{"formula": "delafossite YCuO2", "sg": "R-3m", "xc": "DFT (r2SCAN)", "distance from the electrons' edge to the other spin's [eV]": 0.00, "electrons' distance to the next band at their edge [eV]": 1.75, "holes' least distance to the next band, among the states near their edge [eV]": 0.19, "hole mass in the lightest direction [mₑ]": 2.34, "hole mass in the heaviest direction [mₑ]": 12.14, "distance from the holes' edge to the other spin's [eV]": 0.00}
{"formula": "Hf₂TaHg₂N₂", "sg": "P-3m1, No. 164", "xc": "a learned potential, on a structure that the potential relaxed and DFT didn't", "volume by a learned potential, on a structure that it relaxed and DFT didn't [Å³ per atom]": 15.70, "formation energy by a learned potential, on a structure that it relaxed and DFT didn't [eV per atom]": -1.006, "energy above rivals by a learned potential, on a structure that it relaxed and DFT didn't [meV per atom]": 83}
{"formula": "GaAl₃Te₆", "sg": "P1, No. 1", "xc": "G0W0@r2SCAN (with r2SCAN's spin-orbit coupling added)", "theoretical least direct gap by G0W0 with spin-orbit coupling [eV]": 2.19, "theoretical excess of the least direct gap over the band gap by G0W0 with spin-orbit coupling [eV]": 0.24}
{"formula": "boron nitride (BN)", "sg": "P6₃mc, No. 186", "xc": "DFT (r2SCAN)", "mean electron mass [electron masses]": 0.50}